Computed values

According to r2SCAN, the (01-12) surface of Ba3CaSi8 (R32) (remark: perhaps lowered by a distortion) has a surface formation energy of 0.8 J/m^2.

At the r2SCAN+D4 level, the (0001) surface of rhombohedral Sb2Se3 (R-3m) shows a surface formation energy of 0.1 J/m^2.

According to r2SCAN, the (010) surface of KLaTa2O7 (Amm2) has a surface formation energy of 0.9 J/m^2.

At the r2SCAN+rVV10 level, a (201) slab of MnIr2 (Cm) shows a surface formation energy of 2.9 J/m^2.

According to r2SCAN, a (01-11) slab of Ti8Al4CN3 (P-3m1) has a surface formation energy of 2.0 J/m^2.

At the r2SCAN+rVV10 level, a (11-21) slab of BaIn2Ge2 (P-3m1) shows a surface formation energy of 0.8 J/m^2.

At the r2SCAN level, a (131) slab of HoCd3Pb (Cmmm) shows a surface formation energy of 0.7 J/m^2.

At the r2SCAN level, a (010) slab of SrNb2O4 (Pbcm) shows a surface formation energy of 1.2 J/m^2.

According to r2SCAN+rVV10, the (110) surface of AuGaSe2 (Cc) has a surface formation energy of 0.5 J/m^2.

According to r2SCAN+rVV10, a (310) slab of ordered Cd0.25Zn0.75S (P-43m) has a surface formation energy of 0.9 J/m^2.

According to r2SCAN, a (11-23) slab of huntite-type GdGa3(BO3)4 has a surface formation energy of 1.2 J/m^2.

At the r2SCAN level, a (01-18) slab of Y3ZrN4 (R-3m) shows a surface formation energy of 1.2 J/m^2.

At the r2SCAN+rVV10 level, a (01-15) slab of CdGaPS (R3m) (remark: may be polar) shows a surface formation energy of 1.0 J/m^2.

According to r2SCAN+rVV10, a (121) slab of Ga5P3Se3 (Pmm2) has a surface formation energy of 0.9 J/m^2.

According to r2SCAN, the (001) surface of BaTe4O9 (C2/c) has a surface formation energy of 0.5 J/m^2.

According to r2SCAN, a (100) slab of CaNiGe2 (Cmcm) (without spin polarization) has a surface formation energy of 1.1 J/m^2.

According to r2SCAN, a (133) slab of Dy2Co5B4 (Fmmm) has a surface formation energy of 2.3 J/m^2.

At the r2SCAN level, a (011) slab of LiRhTiO4 (Imma) shows a surface formation energy of 1.4 J/m^2.

At the r2SCAN level, the (20-21) surface of YRh6P4 (P-6) shows a surface formation energy of 1.4 J/m^2.

At the r2SCAN level, a (311) slab of GdAl2 (Fd-3m) shows a surface formation energy of 1.3 J/m^2.

According to r2SCAN, the (10-1) surface of Ba2FeO4 (P21/c) (remark: perhaps lowered by a distortion) has a surface formation energy of 0.7 J/m^2.

At the r2SCAN level, a (01-12) slab of Sc3AgGa2 (P-3m1) shows a surface formation energy of 1.4 J/m^2.

According to r2SCAN, a (010) slab of Cu2MgGeSe4 (Pmn21) has a surface formation energy of 0.2 J/m^2.

According to r2SCAN+rVV10, a (114) slab of Al2TeSe2 (I41md) (remark: perhaps lowered by a distortion) has a surface formation energy of 0.7 J/m^2.